DFT results

Formula  Symmetry  Functional  Result
RbPH  P1  r²SCAN+rVV10  mean Bader charge on rubidium atoms 0.80 e; mean Bader charge on phosphorus atoms -0.22 e; mean Bader charge on hydrogen atoms -0.58 e
Ta2NbAu  Cmmm  r²SCAN  mean Bader charge on tantalum atoms 0.31 e; mean Bader charge on niobium atoms 0.27 e; mean Bader charge on gold atoms -0.88 e